DFT results

When BaRhGe3 (I4mm) is calculated with MS-B86bl, the volume per atom is 21.1 Å3/atom.
When InGa4N4Sb (Cm) is calculated with PBEsol, the volume per atom is 14.6 Å3/atom.
We ran r2SCAN on Zn3Cd2In2S8 (F222) (-3.6% biaxial strain parallel to (001)) and found that its volume per atom is 22.4 Å3/atom.
We ran PBEsol on AlB4N4P (R3m) and found that its volume per atom is 7.9 Å3/atom.